{"formula": "amorphous In-Ga-Zn-O (In:Ga:Zn = 3:1:1)", "case": "O atom (bonded to 3 In and 1 Ga at 1.86 to 2.32 Å), non-defective cell, melt-quench realization 8", "xc": "HSE06 on r2SCAN geometries", "remark": "such values missed their lab check; a learned potential made the glass", "¹⁷O quadrupolar coupling constant C_Q [MHz]": -3.07}